Calculated properties

| crystal | space group | case | method | remark | result |
|---|---|---|---|---|---|
| H interstitial in amorphous In-Ti-O (In:Ti = 5:1) | - | mean over sites | HSE06 (relaxed in HSE06) | a learned potential made the glass; not checked against measurements; the RPA puts such levels lower in energy; single trapped electrons weren't searched, and may be lower in hybrids | +1/-1 charge-state transition level measured downward from the CBM (non-hydride configurations excluded at -1) -0.88 eV |
| N-for-O substitution in amorphous In-Zn oxide with 5 In to every 1 Zn | - | mean over sites | r2SCAN | a learned potential made the glass; not checked against measurements, and a related check on crystals missed; a single hole may be bound too weakly | (+/0) thermodynamic transition level below the conduction band edge 0.10 eV; (0/-) thermodynamic transition level below the conduction band edge -0.04 eV |
| O interstitial in amorphous In-Ga-Zn-O (In:Ga:Zn = 1:3:2) | - | at a site where it rests at charge 0 as a peroxide ion, with O bonded to Ga at 1.94 Å, Ga at 2.12 Å, and O bonded to Zn at 2.02 Å, Ga at 2.16 Å, Zn at 2.19 Å | r2SCAN | a learned potential made the glass; not checked against measurements, and a related check on crystals missed; the RPA puts such levels lower in energy; one site in one model | (0/2-) thermodynamic transition level below the conduction band edge 1.54 eV |
| ordered Sc₀.₁₂₅Al₀.₈₇₅N | Cm | Ru incorporated on the Al sublattice (Ru_Al), an ordered alloy, on the 2a site with 4 N neighbours at a mean 1.91 Å | HSE06 | less sure for a partly filled d or f shell; a charge may not be stable; the host's gap may be too narrow | (2-/3-) thermodynamic transition level below the conduction band edge 0.03 eV |
| N-for-O substitution in amorphous In-Ga oxide with 1 In to every 5 Ga | - | at an O site originally bonded to Ga at 1.86 Å, Ga at 1.89 Å, In at 2.08 Å | HSE06 | a learned potential made the glass; not checked against measurements, and a related check on crystals missed; a single hole may be bound too weakly; one site in one model | (0/-) thermodynamic transition level below the conduction band edge 1.04 eV; (0/-) thermodynamic transition level above the valence band edge 2.20 eV |
| O vacancy in amorphous In–Ta–O with a cation ratio In:Ta of 5:1 | - | mean over sites | HSE06 (relaxed in HSE06) | a learned potential made the glass; not checked against measurements; the RPA puts such levels lower in energy; single trapped electrons weren't searched, and may be lower in hybrids; some of its traps are shallow in r2SCAN, and may ionise in a larger cell; at some sites another trap is over 1 eV lower | (2+/0) thermodynamic transition level below the conduction band edge -0.33 eV; energy separation EC − ET for the +2/0 transition, each charge state having made any downhill hop -0.36 eV |
| interstitially incorporated H in amorphous In–Ga–Sn–Zn–O (atomic ratio In:Ga:Sn:Zn = 2:1:1:2) | - | 145-atom sample no. 4 | r2SCAN | a learned potential made the glass; not checked against measurements; the RPA puts such levels lower in energy; the trap may ionise in a larger cell | defect level +1/-1 below EC (positive = below the CBM), with each charge state at its minimum-energy site -1.10 eV |
| interstitial O in amorphous Ga-Zn oxide (Ga:Zn = 1:2) | - | at a site where it rests at charge 0 as a peroxide ion, with O bonded to Ga at 1.86 Å, Zn at 2.09 Å, and O bonded to Zn at 1.91 Å, Zn at 2.12 Å | HSE06 | a learned potential made the glass; not checked against measurements, and a related check on crystals missed; the RPA puts such levels lower in energy; one site in one model | (0/2-) thermodynamic transition level below the conduction band edge 1.38 eV |
| H interstitial in amorphous In-Sn-O (In:Sn = 5:1) | - | 155-atom sample no. 6 | r2SCAN | a learned potential made the glass; not checked against measurements; the RPA puts such levels lower in energy; the trap may ionise in a larger cell | defect level +1/-1 below EC (positive = below the CBM), with each charge state at its minimum-energy site -1.38 eV |
| O interstitial in amorphous In-Ga-Zn-O (In:Ga:Zn = 10:1:1) | - | at a site where it rests at charge 0 as a peroxide ion, with O bonded to In at 2.17 Å, In at 2.21 Å, and O bonded to In at 2.16 Å, In at 2.24 Å | DD-PBE0 | a learned potential made the glass; not checked against measurements, and a related check on crystals missed; one site in one model; includes a lasting rearrangement of the glass | (0/2-) thermodynamic transition level below the conduction band edge 0.54 eV; (0/2-) thermodynamic transition level above the valence band edge 2.18 eV |
| self-trapped holes (a peroxide at charge +2) in amorphous Ga-Zn oxide (Ga:Zn = 5:1) | - | on atoms within a few Å of an O site at the top of the valence band, originally bonded to Ga at 1.82 Å, Ga at 1.86 Å, Ga at 1.92 Å | HSE06 | a learned potential made the glass; not checked against measurements, and a related check on crystals missed; one site in one model | (2+/0) thermodynamic transition level below the conduction band edge 2.62 eV; (2+/0) thermodynamic transition level above the valence band edge 0.91 eV |
| Cl on O's site in amorphous Ga2O3 | - | at an O site originally bonded to Ga at 1.90 Å, Ga at 1.90 Å, Ga at 1.98 Å | HSE06 (relaxed in HSE06) | a learned potential made the glass; not checked against measurements; one site in one model; one of its charges may have a lower form | (+/-) thermodynamic transition level below the conduction band edge -0.23 eV |
| Sn on B's site beside O on N's site in free-standing monolayer h-BN | - | - | r²SCAN+rVV10 + SOC | the conduction band edge is a weakly bound state; such values missed their lab check | (+/0) thermodynamic transition level below the conduction band edge 5.71 eV; (0/-) thermodynamic transition level below the conduction band edge 0.65 eV |
| O_i in low-density a-InGaZnO₄ (ρ = 5.53 g/cm³) | - | at a site where it rests at charge 0 as a peroxide ion, with O bonded to Ga at 1.87 Å, Zn at 1.95 Å, and O bonded to Zn at 1.96 Å, Zn at 2.19 Å | DD-PBE0 | a learned potential made the glass; not checked against measurements, and a related check on crystals missed; a single hole may be bound too weakly; one site in one model | (-/2-) thermodynamic transition level below the conduction band edge 2.15 eV; (-/2-) thermodynamic transition level above the valence band edge 1.58 eV |
| α-As₂Se₃ | - | Al incorporated on the As sublattice (Al_As), on the 4e site with 3 Se neighbours at a mean 2.42 Å | HSE06 | a charge may not be stable; a lower state may be missing | (0/2-) thermodynamic transition level below the conduction band edge 0.16 eV |
| substitutional F at the O site in a-InGaZnO with In:Ga:Zn = 2:2:1 | - | at an O site originally bonded to In at 2.10 Å, In at 2.11 Å, In at 2.16 Å, In at 2.65 Å | HISS | a learned potential made the glass; not checked against measurements; one site in one model; one of its charges may have a lower form; includes a lasting rearrangement of the glass | (+/-) thermodynamic transition level below the conduction band edge -0.16 eV |
| H interstitial in amorphous In-W-O (In:W = 14:1) | - | mean over sites | HSE06 | a learned potential made the glass; not checked against measurements; the RPA puts such levels lower in energy; single trapped electrons weren't searched, and may be lower in hybrids | +1/-1 charge-state transition level measured downward from the CBM (non-hydride configurations excluded at -1) -1.16 eV |
| O vacancy in amorphous In–Hf–O with a cation ratio In:Hf of 5:1 | - | mean over 5 sites with 3 In around the O site | HSE06 | a learned potential made the glass; not checked against measurements; the RPA puts such levels lower in energy; leaves out sites that trap nothing; some of its traps are shallow in r2SCAN, and may ionise in a larger cell | (2+/0) thermodynamic transition level below the conduction band edge -0.22 eV; energy separation EC − ET for the +2/0 transition, each charge state having made any downhill hop -0.40 eV; E_CBM − E(+2/0) with both charge states at the same site -0.12 eV |
| 1T-HfS₂ | P3̄m1 | Sn incorporated on the S sublattice (Sn_S) | HSE06 | a charge may not be stable | (0/-) thermodynamic transition level below the conduction band edge 0.08 eV |
| H interstitial in amorphous In-Ga-Zn-O (In:Ga:Zn = 1:1:2) | - | 162-atom sample no. 1 | DD-PBE0 | a learned potential made the glass; not checked against measurements | (+1/-1) transition level below the conduction band minimum (most stable site for each charge state, hydride only for charge -1) -0.48 eV; defect level +1/-1 below EC (positive = below the CBM), with each charge state at its minimum-energy site -0.15 eV |
| interstitial O in amorphous Ga-Zn oxide (Ga:Zn = 1:1) | - | at a site where it rests at charge 0 as a peroxide ion, with O bonded to Zn at 1.96 Å, Zn at 2.07 Å, and O bonded to Zn at 2.03 Å, Zn at 2.16 Å, Zn at 2.19 Å, Zn at 2.42 Å | HSE06 (relaxed in HSE06) | a learned potential made the glass; not checked against measurements, and a related check on crystals missed; one site in one model; may include the glass's own relaxation; a lower form of another sort isn't counted | (0/-) thermodynamic transition level below the conduction band edge 1.20 eV; (-/2-) thermodynamic transition level below the conduction band edge 2.00 eV; (0/-) thermodynamic transition level above the valence band edge 1.60 eV; (-/2-) thermodynamic transition level above the valence band edge 0.79 eV |
| substitutional F at the O site in a-InGaZnO with In:Ga:Zn = 2:3:1 | - | at an O site originally bonded to Ga at 1.86 Å, Ga at 2.06 Å, In at 2.20 Å, In at 2.23 Å | HISS | a learned potential made the glass; not checked against measurements; one site in one model; one of its charges may have a lower form; includes a lasting rearrangement of the glass | (+/-) thermodynamic transition level below the conduction band edge 0.02 eV |
| hexagonal La₂O₃ | - | Ni at an interstitial site (Niᵢ) | DD-RSH-CAM | a lower state may be missing; less sure for a partly filled d or f shell; r2SCAN misplaces the host's 4f levels; a charge may not be stable; the host's gap may be too wide; this method missed its lab check | (-/2-) thermodynamic transition level below the conduction band edge 0.12 eV |
| H interstitial in amorphous Ga-Sn-Zn-O (Ga:Sn:Zn = 1:2:4) | - | mean over sites | HSE06 (relaxed in HSE06) | a learned potential made the glass; not checked against measurements; the RPA puts such levels lower in energy | (+/-) thermodynamic transition level below the conduction band edge -0.32 eV; energy separation EC − ET for the +1/-1 transition, each charge state having made any downhill hop -0.32 eV; +1/-1 charge-state transition level measured downward from the CBM (non-hydride configurations excluded at -1) -0.85 eV |
| an O vacancy in amorphous In-La oxide (In:La = 5:1) | - | mean over sites | HSE06 (relaxed in HSE06) | a learned potential made the glass; not checked against measurements; the RPA puts such levels lower in energy; some of its traps are shallow in r2SCAN, and may ionise in a larger cell; at some sites another trap is over 1 eV lower | energy separation EC − ET for the +2/0 transition, each charge state having made any downhill hop -0.46 eV; E_CBM − E(+2/0) with both charge states at the same site -0.25 eV |
| 2H-WSe₂ | - | Er incorporated on the W sublattice (Er_W) | HSE06 | a charge may not be stable; not checked against measurements; 4f levels left out | (2-/3-) thermodynamic transition level below the conduction band edge 0.09 eV |